According to DFT (PBEsol), a silicon atom occupying a gallium lattice site (site 4 of 5) in Al3Ga5N5P3 (space group P3m1, trigonal) (site fraction 1/15) has an average DOS within approximately ±0.4 eV of the Fermi level of 0.121 states/eV per atom. At the DFT (PBEsol) level, the Sb4SeTe5 (100) surface (space group Imm2, orthorhombic) (4.3 Å thick film) shows a calculated band-gap energy of 0.00 eV. According to PBEsol+DMFT, a thin (110)-oriented layer of Cr2Mg2O7 (thickness ≈ 15 Å, indices referred to the ordered cell, Se substituted for the outermost O) has a maximum dynamically screened moment of a d shell in the paramagnetic state of 2.183 μ_B and a maximum equal-time d-shell moment of 2.566 μ_B. According to DFT (r2SCAN), a neutral mercury-site vacancy (site 1 of 3) in Zn5Hg3S6Se2 (space group P3m1, trigonal) (cell size N_atoms = 48) has an average outward relaxation of the first-neighbor shell around the defect of -0.243 Å and a largest host-atom relaxation distance of 0.268 Å.